Q: What does RPA+ on HSE06's orbitals give for a neutral O vacancy in ZnO (wurtzite, charge 0) (remark: this method missed its lab check)?
A: The formation energy (against half a free O2 molecule) is 4.45 eV.

Task: estimate the r2SCAN with HSE06 band edges result for a native Zn interstitial (Znᵢ) in ZnY₂O₄ (C2/m) (in the growth that favours it most) (remark: further charges may be stable).
Answer: formation energy with Fermi level at valence band top (charge +2) -3.73 eV, formation energy with Fermi level at valence band top (charge +1) -1.08 eV and formation energy with Fermi level at valence band top (charge 0) 1.33 eV

Q: What does r2SCAN give for the (1 0 0) surface plane of CrHoB₄ (Pbam) (top layer B (out of HoCrB₂), then B, HoCrB (out of HoCrB₂) and B) (remark: 4f moments left out)?
A: The moment within spheres of topmost atoms (Cr) is 1.18 μB.

Task: estimate the r2SCAN+rVV10 with HSE06 band edges result for an In-on-Ag antisite (InAg) in InAgTeSe (Cc) (in the growth that favours it most) (remark: further charges may be stable).
Answer: formation energy with Fermi level at valence band top (charge +2) -0.30 eV, formation energy with Fermi level at valence band top (charge +1) 0.58 eV and formation energy with Fermi level at valence band top (charge 0) 1.46 eV

Task: estimate the r2SCAN+U result for a random alloy of Sr0.875Ca0.125V3O7 (Pnma).
Answer: formation energy -2.7 eV/atom

Task: estimate the HSE06 result for a F–O defect pair (F_C–Oᵢ) in 4H-silicon carbide.
Answer: net spin moment (charge +1) 0 μB and net spin moment (charge 0) 1 μB

Q: What does r2SCAN+rVV10 with HSE06 band edges give for a Sn substitutional on In (SnIn) in InHgAsSe (R3m) (in the growth that favours it most) (remark: Its formation energy is below zero at every Fermi level, so either the crystal takes up this defect in bulk, or a competing phase that would limit it isn't listed)?
A: The formation energy with Fermi level in mid gap is -0.31 eV.

Q: What does r2SCAN+rVV10 give for the random-alloy phase of ZnSnP₁.₅Sb₀.₅ (I4̄2d)?
A: The mean nearest neighbour distances (Zn–Sb) is 2.60 Å, the mean nearest neighbour distances (Zn–P) is 2.39 Å, the mean nearest neighbour distances (Sn–Sb) is 2.76 Å and the mean nearest neighbour distances (Sn–P) is 2.54 Å.

Q: What does r2SCAN give for the random-alloy phase of Y₁.₂₅Gd₀.₇₅Ti₂O₇ (Fd3̄m)?
A: The volume is 12 Å³/atom.

Q: What does r2SCAN give for the (101̄0) surface plane of Al₂CaGe₂O₈ (P3̄) (top layer half a layer of CaO₂, then AlGeO)?
A: The filled surface states above valence top is 0.88 eV, the empty surface states below conduction bottom is 0.13 eV and the tensile surface stress averaged over directions is 2.1 N/m.

Task: estimate the r2SCAN result for the (1 0 0) surface plane of eta-Fe₃W₃N (top layer half a layer of Fe₂N₂, then 2 Fe).
Answer: tensile surface stress averaged over directions 2.7 N/m

Q: What does r2SCAN+rVV10 with HSE06 band edges give for a F substitutional on Te (FTe) in YLaTe₃ (Cmcm) (site 8f at 0 0.35 0.56, in the growth that favours it most)?
A: The formation energy with Fermi level at valence band top (charge +1) is 0.66 eV and the formation energy with Fermi level at valence band top (charge 0) is 1.21 eV.

Task: estimate the HSE06 result for the (1 1 1̄) surface plane of In₂CuAgTe₂Se₂ (C2) (top layer Se, then In, from the bulk band edges).
Answer: electron affinity 4.8 eV

Task: estimate the r2SCAN+rVV10 result for the (0 0 1) surface plane of Tl₂Se₃ (thallium(III) selenide) (C2/c) (top layer half a layer of Se, then Se and Tl).
Answer: outer atoms move out from slab middle (Se) -0.17 Å

Task: estimate the r2SCAN+rVV10 result for Cd₄Te₃Se (Pmm2).
Answer: formation energy -0.6 eV/atom

Q: What does r2SCAN with HSE06 band edges give for a Co substitutional on Sr (CoSr) in Sr₃BN₃ (P4/mmm) (site 1a at 0 0 0)?
A: The unpaired electrons (charge +3) is 2, the unpaired electrons (charge 0) is 3 and the unpaired electrons (charge -1) is 2.

Task: estimate the r2SCAN result for the (213̄0) surface plane of InCa₃Na₃P₄ (P6₃mc) (top layer Na (out of NaCa), then Ca, Na (out of NaInP), P, P, NaCa, P, InP (out of NaInP), Ca (out of NaCa) and NaCa, from the bulk band edges).
Answer: electron affinity 1.3 eV

Task: estimate the r2SCAN with HSE06 band edges result for N on Ga's site in Ga27As26N (P1) (site 1a at 0.26 0.52 0.93, in the growth that favours it most) (remark: further charges may be stable).
Answer: formation energy with Fermi level at valence band top (charge +1) 5.22 eV, formation energy with Fermi level at valence band top (charge 0) 5.42 eV, formation energy with Fermi level at valence band top (charge -1) 6.38 eV and formation energy with Fermi level at valence band top (charge -2) 7.36 eV

Q: What does HSE06 give for an Al-on-Hg antisite (AlHg) in AlHg₂AgS₄ (I4̄2m)?
A: The transition level above valence band (+1/0) is 1.57 eV and the transition level below conduction band (+1/0) is 0.00 eV.

Task: estimate the r2SCAN result for the (0 1 0) surface plane of Rh₂RuCoLa₈ (P2/m) (top layer La₂Co, then La₂Rh).
Answer: work function 2.7 eV

Task: estimate the r2SCAN with HSE06 band edges result for a K vacancy defect (VK) in KAuI₄O₁₂ (C2) (in equilibrium with the phases into which the crystal would decompose) (remark: further charges may be stable).
Answer: formation energy with Fermi level at valence band top (charge +1) 1.86 eV, formation energy with Fermi level at valence band top (charge 0) 1.36 eV and formation energy with Fermi level at valence band top (charge -1) 2.60 eV

Task: estimate the r2SCAN with HSE06 band edges result for N on O's site in Ca2(C2O4)Cl2·2H2O (C2/m) (site 8j at 0.11 0.32 0.99, in equilibrium with the phases into which the crystal would decompose).
Answer: formation energy with Fermi level at valence band top (charge +1) 0.43 eV, formation energy with Fermi level at valence band top (charge 0) 3.23 eV and formation energy with Fermi level at valence band top (charge -1) 6.44 eV

Q: What does r2SCAN+rVV10 with HSE06 band edges give for Zn vacancy in Ag2ZnSiTe4 (I-4) (in the growth that favours it most) (remark: further charges may be stable)?
A: The formation energy with Fermi level at valence band top (charge -1) is 1.26 eV and the formation energy with Fermi level at valence band top (charge -2) is 1.55 eV.

Task: estimate the r2SCAN result for the (1 1 1) surface plane of BiNbO₄ (bismuth niobate) (C2/c) (top layer O, then O and BiO₂, from the bulk band edges).
Answer: ionization energy 7.5 eV